Computed values

crystal; symmetry; method; result
BaHo2Te4; Pnma; r²SCAN+rVV10; occupied Te 5p band center relative to the valence band maximum -2.04 eV
NaCuHfTeSe2; Cmcm; r2SCAN meta-GGA; "occupied Te 5p band center relative to the valence band maximum -3.49 eV; n(Se 4p) per atom summed over filled states 4.8; occupied Se 4p band center relative to the valence band maximum -3.89 eV"